{"formula": "(11-20)-oriented rhombohedral Sc4Pt2AgZn surface", "sg": "R-3m", "case": "11.6 Å film", "xc": "r²SCAN", "mean nearest-neighbor separation [Å]": 2.767, "z_max − z_min of the slab's atomic positions [Å]": 9.455, "separation of the closest pair of atoms [Å]": 2.621}